DFT results

With optB88-vdW, we obtain for Na$_{2}$AuGaF$_{6}$ [C2/m, No. 12] (remark: doubtful: it includes the strain energy of another functional's geometry) an enthalpy of formation of -2.42 eV atom⁻¹. With OFR2, we obtain for Pd$_{3}$Cd [P6$_{3}$/mmc, No. 194] an enthalpy of formation of -0.24 eV atom⁻¹. With OFR2, we obtain for CoNi2Si3 [P4/mmm] an enthalpy of formation of -0.30 eV atom⁻¹. With hybrid DFT (HSE06), we obtain for CdZnS$_{2}$ [Pna2$_{1}$, No. 33] an enthalpy of formation of -0.84 eV atom⁻¹.